## MoNb(110) surface (Pm-3m), 6.8 Å film
PBEsol results
calculated band-gap energy: 0.0 eV

## Ti2Ru3Ga (P-3m1), (10-10) surface, 11.1 Å film
HSE06 results
calculated band-gap energy: 0.0 eV